| formula | case | functional | remark | result |
|---|---|---|---|---|
| Si(110):H (1 H per top Si) | etch step (*Si)(*SiH)2SiF + HCl(g) → (*SiH)2SiClF + *SiH (HCl breaking the Si-Si back bond), A_cell = 1.25 nm² | r2SCAN+rVV10 | not checked against measurements | adsorption energy before reaction (negative if bound) -0.23 eV; reaction energy (from the separated reactants to the product) -0.63 eV |
| a-InGaZnO₄ surface, OH coverage 6.9 nm⁻² | reaction O-AlCl2* + H2O → O-AlCl(OH)* + HCl (co-reactant's ligand exchange; following O-H* + AlCl3 → O-AlCl2* + HCl; the grafted Al is bonded to one O and one OH of the surface), in-plane supercell area 1.16 nm² | rev-vdW-DF2//r2SCAN+rVV10 | not checked against measurements; one patch of a glass that a learned potential made | adsorption energy before reaction (negative if bound) -0.81 eV; reaction energy (from the separated reactants to the separated products) 0.36 eV; reaction energy (from the separated reactants to the separated products, at the best site found) 0.25 eV; reaction energy (from the separated reactants to the adsorbed products, before desorption) -0.10 eV; desorption energy of the gaseous product 0.46 eV |